Calculated properties

With HSE06, we obtain for the point defect C_O in non-crystalline O0.625Al0.25Si0.125 (site-averaged) (remark: this method missed its lab check; a learned potential made the glass; HSE06 spreads holes too much in silica) a +2 → +1 charge transition level above the valence band top, atoms fixed in the relaxed structure of charge state +2 of 4.47 eV, an E_c − E_vert(+2→+1) of 1.22 eV, a +1 → 0 charge transition level above the valence band top, atoms fixed in the relaxed structure of charge state +1 of 4.90 eV, an E_c − E_vert(+1→0) of 0.83 eV, a 0 → +1 charge transition level above the valence band top, atoms fixed in the relaxed structure of charge state 0 of 0.08 eV and an E_c − E_vert(0→+1) of 5.63 eV.
With r²SCAN+rVV10, we obtain for non-crystalline Ga14Ge27Si13Te46 (remark: a learned potential made the glass) a mass density (ρ) of 5.040 g/cm^3, a Young's modulus E of 34.711 GPa, an average CN of 3.213, an average distance between bonded atoms of 2.586 angstrom and a ΔE_f of -0.018 eV per atom.